First-principles data

PBEsol run on Ru3YB2 [P6/mmm, No. 191] finished: bulk modulus B = 242 GPa
r2SCAN+DMFT at 600 K with a fixed double counting run on Ru4Zr2ScEr [P4/mmm, No. 123], double counting: fixed, kelvin: 600 (remark: 4f levels left out) finished: share of the density of states projected onto magnetic ions at the poorer gap edge in dynamical mean-field theory (0 if there is no gap or a wide band sets it) = 0.00 %
phonons at Γ and the response to a field (r2SCAN) run on HgP2 [Pna21], temperature: 600, bands: hse06, carriers: holes, doping: 19 finished: AMSET input static dielectric constant ε0 = 15.4, effective PO phonon energy ħω_PO = 14 meV
r2SCAN+U run on WBO4 [I41/amd] finished: bulk modulus B = 277 GPa
phonons alone in PBEsol, at 300 K run on WC-type MoP finished: electron λ_mfp(300 K) = 11.3 nm
r2SCAN run on Al5Zr2Si [P-4m2, No. 115] finished: heat of formation = -0.50 eV per atom
HSE06 run on Zr2O3S [Pcca, No. 54] finished: calculated min. direct gap = 2.02 eV
strained cells' stresses (r2SCAN+rVV10) run on cubic BiLi3, temperature: 300, bands: hse06, carriers: electrons, doping: 19 finished: AMSET input longitudinal modulus = 63 GPa
r2SCAN+rVV10 run on Cd3Hg3TlGeSb3Se12 [R3, No. 146], (10-11) surface finished: γ_surf = 0.44 J/m^2
the bands' velocities (r2SCAN, with PBEsol's spin-orbit correction) run on InLaSb2 [P2_1/m, No. 11], spin-orbit: if heavy finished: unscreened free-carrier plasma energy (r2SCAN meta-GGA, any SOC correction included) = 3.67 eV
PBEsol run on Be3Au4 [Im-3m, No. 229] finished: heat of formation = -0.15 eV per atom
PBEsol run on Mg10N [P-3m1] finished: resistivity of a square wire of width 8 nm at room temperature = 15.8 micro-ohm cm
AMSET (on r2SCAN's bands) run on Pt2PdP6 [P2_1/c, No. 14], wavelength: 630, thickness: 600, diameter: 10, bias: 0.5, gap: HSE06, bands: semilocal finished: μe in the photodiode = 1345.7 cm²/(V s), mobility μp of holes in the photodiode material = 1796.8 cm²/(V s)
r2SCAN run on In3Au2 [P-3m1, No. 164], (01-12) surface finished: γ_surf = 0.47 J/m^2
HSE06+D3 run on SbSi3Te6 [P-31m] finished: atomic volume = 30.0 Å^3/atom
r2SCAN run on Au2SnS2 [P21/c], (11-1) surface finished: γ_surf = 0.18 J/m^2
r2SCAN, with independent particles run on AlTiOs2 [P4/mmm, No. 123] finished: 365 nm k value of the film = 3.14, film RI at 365 nm = 4.11
r2SCAN run on AgCaI3 [R-3, No. 148], (10-17) surface finished: valence band maximum below the vacuum level = 6.57 eV
r2SCAN+U run on Co3CuO4 [I4/mcm, No. 140] finished: net magnetization = 0.00 Bohr magnetons per atom
r2SCAN run on Bi2La5O12 [C2/m, No. 12] finished: atomic volume = 16.7 Å^3/atom
HSE06, with r2SCAN's spin-orbit correction and a shift set by hand run on MgGeAs2 [I-42d, No. 122], wavelength: 670, thickness: 2500, diameter: 30, bias: 5, gap: HSE06, bands: semilocal, shift: 0.11 (remark: with an input set by hand) finished: calculated band gap energy Eg of the photodiode material = 1.63 eV
r2SCAN run on RuTeSe [Pmn21], (110) surface finished: valence band maximum below the vacuum level = 4.81 eV
r2SCAN+D4 run on Zr3Te4Se2 [C2/m, No. 12] finished: visible light transmittance of a film 10 nm thick = 50 %, hyperbolic bandwidth = 0.00 eV, metric chroma (C*) = 20, L* = 68, CIELAB a* = 4, CIE b* = 19
r2SCAN+rVV10 run on CdAuCs6 [Amm2, No. 38], (122) surface finished: γ_surf = 0.13 J/m^2
r2SCAN run on TiTa4B10 [P6/mmm] finished: bulk modulus B = 305 GPa
PET-OMAD, anharmonic (SCPH), on a structure that the potential relaxed and DFT didn't run on SrAs [P-62m, No. 189], temperature: 300 finished: static frequency of the softest supercell mode at room temperature from SCPH with an MLIP = 33 cm⁻¹, static-limit frequency of the lowest-lying mode that doubles the unit cell, from SCPH at room temperature with a machine-learned force field = 49 cm⁻¹, degree of anharmonicity at room temperature with zero-point vibrations included (SCPH, ML potential) = 0.23, SCPH phonon free energy at room temperature using a machine learning interatomic potential = -45.7 meV/atom, temperature above which the structure is dynamically stable by SCPH with a machine-learning interatomic potential = 0.0 K, anharmonicity measure σ^A at room temperature without zero-point motion (SCPH, machine-learned potential) = 0.22
rev-vdW-DF2 run on Na2N [I4/mmm] finished: heat of formation = -0.04 eV per atom
r2SCAN run on HgCuKSiTe4 [P3_1, No. 144] finished: calculated VBM–CBM gap = 0.69 eV
r2SCAN run on ScAlO3 [R3m], (11-20) surface finished: γ_surf = 1.46 J/m^2
r2SCAN run on WNbC2 [P-6m2, No. 187] finished: atomic volume = 11.0 Å^3/atom
r2SCAN run on MoCsF4 [P2_1/c, No. 14] finished: net magnetization = 0.00 Bohr magnetons per atom
r2SCAN+rVV10 run on MgCd4S5 [I-4], (132) surface finished: γ_surf = 0.62 J/m^2